{"compound": "orthorhombic BaAg2AlSe4", "space_group": "I222", "method": "GGA-PBEsol", "density of states within about 0.2 eV of the Fermi level [states/eV per atom]": 0.342, "shear modulus (Hill average) [GPa]": 18.07, "Young's modulus (Hill average) [GPa]": 48.19, "Poisson's ratio (Hill average)": 0.334, "longitudinal speed of sound in a polycrystal [km/s]": 3.527, "transverse speed of sound in a polycrystal [km/s]": 1.763}
{"compound": "hexagonal ScSe", "space_group": "P63/mmc", "system": "(11-20) facet, 7.5 Å film", "method": "vdW-DF-cx", "theoretical band gap [eV]": 0.00}
{"compound": "monoclinic Ba2CaB2S6", "space_group": "C2/m", "system": "(1 0 0) facet, 9.9 Å film", "method": "HSE", "theoretical band gap [eV]": 3.16}
{"compound": "tetragonal Ti5Se4", "space_group": "I4/m", "system": "Pb replacing Ti (Pb_Ti) (7-fold site), 1 in 15", "method": "MS1", "density of states within about 0.4 eV of the Fermi level [states/eV per atom]": 0.649}
{"compound": "tetragonal La4PdAg3", "space_group": "P4/mmm", "system": "Au replacing Ag (Au_Ag) (14-fold site), 1 in 12", "method": "AM05", "density of states within about 0.4 eV of the Fermi level [states/eV per atom]": 1.032}
{"compound": "tetragonal Hf3Si2", "space_group": "P4/mbm", "system": "As replacing Si (As_Si), 1 in 12", "method": "HSE", "density of states within about 0.4 eV of the Fermi level [states/eV per atom]": 0.486}
{"compound": "monoclinic IrNi3B2", "space_group": "C2/m", "method": "HISS", "density of states within about 0.4 eV of the Fermi level [states/eV per atom]": 0.382}
{"compound": "tetragonal ordered Cd0.2Zn0.8S0.6Se0.4", "space_group": "I-4m2", "system": "(1 0 0) facet, 7.8 Å film", "method": "HSE", "theoretical band gap [eV]": 2.65}
{"compound": "trigonal Sc2AuGa3", "space_group": "P3m1", "system": "neutral native Sc interstitial (Sc_i), 36-atom cell, from the pure elements", "method": "r²SCAN", "defect formation energy [eV]": 2.26}
{"compound": "orthorhombic Sr2PtCu3Ge4", "space_group": "C222", "method": "r²SCAN", "lattice constant a [Å]": 6.069, "lattice constant b [Å]": 6.120, "lattice constant c [Å]": 10.12}
{"compound": "monoclinic Ta2WTe4S2", "space_group": "Cm", "method": "PET-MAD-S 1.6 (machine-learned potential)", "remark": "doubtful: it includes the strain energy of another functional's geometry", "energy of mixing from Ta2WTe6 and Ta2WS6 in the C2/m structure [meV/atom]": 24.33}
{"compound": "CrAl", "space_group": "Fd-3m", "system": "neutral Cr-on-Al antisite, 32-atom cell, Cr-rich", "method": "optB88-vdW", "remark": "doubtful: it includes the strain energy of another functional's geometry", "defect formation energy [eV]": 0.10}
{"compound": "tetragonal TiRu5Si4", "space_group": "P4/mmm", "system": "(1 0 1) facet, 8.6 Å film", "method": "r²SCAN+D3(BJ)-ATM", "work function [eV]": 4.32}
{"compound": "TiV5Sn2", "space_group": "P-4m2", "system": "neutral Sn vacancy, 32-atom cell", "method": "r²SCAN", "density of states within about 0.4 eV of the Fermi level [states/eV per atom]": 1.077}
{"compound": "tetragonal Ti2VCN2", "space_group": "I4/mmm", "method": "SevenNet-0 (machine-learned potential)", "shear modulus (Hill average) [GPa]": 107.0, "Young's modulus (Hill average) [GPa]": 285.8, "elastic constant C11 [GPa]": 427.7, "elastic constant C12 [GPa]": 263.2, "elastic constant C13 [GPa]": 172.5, "elastic constant C33 [GPa]": 526.1}
{"compound": "Ru5Ir6Co", "space_group": "Immm", "method": "GGA-PBEsol", "energy of formation [eV/atom]": -0.01}
{"compound": "monoclinic SnCl2", "space_group": "C2/m", "system": "free-standing 2D crystal, 2 layers", "method": "r²SCAN", "electron affinity [eV]": 3.65}
{"compound": "γ-InSe", "system": "free-standing 2D crystal, 2 layers", "method": "LDA", "ionization energy [eV]": 5.76}
{"compound": "Ta10Nb", "system": "(001)-oriented film, about 7 Å thick ({510} on the underlying cubic axes)", "method": "GGA-PBEsol", "lattice constant a [Å]": 3.287, "lattice constant b [Å]": 16.65, "mean distance to the nearest neighbour [Å]": 2.724, "height between the outermost atoms [Å]": 6.022}
{"compound": "NaBa2Sr2Ta3O12", "space_group": "Fmmm", "method": "TM", "remark": "doubtful: it includes the strain energy of another functional's geometry", "energy of mixing from NaBa4Ta3O12 and NaSr4Ta3O12 in the Im-3m structure [meV/atom]": 1.881}
{"compound": "orthorhombic Ta5Ru6Cu", "space_group": "Immm", "system": "neutral missing Ru atom (v_Ru) (14-fold site), 24-atom cell, from the pure elements", "method": "PET-OMat-S (machine-learned potential)", "defect formation energy [eV]": 1.67}
{"compound": "trigonal W3VS7Te", "space_group": "P3m1", "system": "neutral missing S atom (Va_S) (site 4 of 7), 36-atom cell", "method": "PBEsol+DMFT", "largest lasting moment of a d shell in the paramagnet [μB]": 0.678, "largest instantaneous moment of a d shell [μB]": 1.923}
{"compound": "Sn3SiO8", "space_group": "P3", "method": "GGA-PBEsol", "remark": "doubtful", "hole mass (harmonic mean over directions) [m_e]": 4.290}
{"compound": "cubic WCrFeAl", "space_group": "F-43m", "system": "(1 1 0) facet, 4.1 Å film", "method": "r²SCAN", "net moment [μB/atom]": 0.79}
{"compound": "trigonal TiNbMo", "space_group": "P3m1", "system": "(11-20) facet, 6.7 Å film", "method": "HSE", "remark": "doubtful: it includes the strain energy of another functional's geometry", "surface energy [J/m2]": 2.52}
{"compound": "Ta3Ag2", "space_group": "I4/mmm", "system": "(110) surface, 9.5 Å film", "method": "HSE", "remark": "doubtful: it includes the strain energy of another functional's geometry", "surface energy [J/m2]": 1.96}
{"compound": "PdCuZnAl", "system": "(110)-oriented film, about 11 Å thick, with In for the outermost Al", "method": "HSE", "theoretical band gap [eV]": 0.00}
{"compound": "tetragonal IrNiSn4", "space_group": "P4/mmm", "method": "GGA-PBEsol", "theoretical band gap [eV]": 0.00}
{"compound": "triclinic ordered ReS0.5Se1.5", "space_group": "P-1", "system": "free-standing 2D crystal, 1 layer", "method": "HISS", "ionization energy [eV]": 6.08}
{"compound": "triclinic Pb6SSeTe4", "space_group": "P1", "system": "In replacing Pb (In_Pb) (next to 2 S and 4 Te), 1 in 18", "method": "HSE", "remark": "doubtful: it includes the strain energy of another functional's geometry", "substitution energy [eV]": 0.65}
{"compound": "Ti4N3", "space_group": "Cmmm", "system": "Sn substituting for Ti (5-fold site), 1 in 16", "method": "r²SCAN+SOC", "density of states within about 0.4 eV of the Fermi level [states/eV per atom]": 0.499}
{"compound": "Cd4Al6O12S", "space_group": "I-43m", "system": "neutral Cd-on-Al antisite, 46-atom cell", "method": "evGW@r²SCAN", "theoretical widest gap near the Fermi level [eV]": 2.381}